First-principles data

[DFT (PBEsol)] K4HClBr2 (P2/m, monoclinic): mean atomic volume = 30.8 Å^3/atom
[HSE06 hybrid DFT] Ba3BiAsS8 (P3m1): mass per unit volume = 4.250 g/cm3, mean nearest-neighbour (NN) spacing = 2.471 Å, unit-cell parameter a = 6.924 Å, c-axis lattice parameter = 8.962 Å, average distance between As and its 4 nearest neighbours = 2.156 Å, average distance between Bi and its 4 nearest neighbours = 2.392 Å
[DFT (PBEsol)] Zr5BN4 (I4/m, tetragonal), Hf_Zr (next to 1 B and 5 N), 1 out of 15: energy of substitution = 0.02 eV
[r²SCAN+D3(BJ)] Ge3Si (I-42d), (110) surface, 15.9 Å film, hydrogen-capped: conduction band minimum below the vacuum level = 3.33 eV
[PBEsol+DMFT] Ta2VO6 (P42/mnm), Ge substituting for O (site 1 of 2), 1 in 24 (remark: not the ground state): largest screened d-shell local moment in the paramagnetic phase = 2.978 μ_B, max. d-shell μ_inst = 3.137 μ_B
[mBEEF] SrPt2As2(010) surface (P2_1/c, monoclinic), 8.9-Å-thick slab: theoretical energy band gap = 0.00 eV; vs lab value: bulk SrPt2As2 (CaBe2Ge2 type, P4/nmm): band gap = 0 eV (a metal, no gap)
[r2SCAN meta-GGA] Mg6CuZn(100) surface (I4/mmm, tetragonal), 11.0-Å-thick slab: surface formation energy = 0.84 J/m2
[DFT (PBEsol)] Y6MnSn2 (P-62m), (10-10) surface, 20.9 Å film: magnetization M = 0.01 μB per atom
[PBEsol+D3] CaSbO4 (P-1, triclinic), Cl_O (site 2 of 4), 1 out of 16: theoretical electronic gap between occupied and empty levels = 0.195 eV
[PET-MAD-S 1.6+D3(BJ) (machine-learned potential)] Al3GaTeSe3 (Cm, monoclinic): mean atomic volume = 26.2 Å^3/atom
[HSE03] Zr2Se3Te (Cm, monoclinic), nanosheet, 1-layer (remark: doubtful: this k-mesh is coarse for a metal): valence band maximum below the vacuum level = 5.39 eV
[r²SCAN+rVV10] tetragonal perovskite SrHfO3, Ir_Hf, 1 out of 8: net spin magnetisation per cell = 1 μ_B, largest atomic spin magnetic moment = 0.545 μ_B